Fr3RbCuAg3 (Fmmm) was studied in HSE06 hybrid DFT, where its energy of mixing from Fr3RbAg4 and Fr3RbCu4 in the Pmmm structure equals 1.587 meV/atom. Fr6Rb2Cu5Ag3 (Fmmm) was studied in r2SCAN meta-GGA, where its energy of mixing from Fr3RbAg4 and Fr3RbCu4 in the Pmmm structure equals 1.409 meV/atom.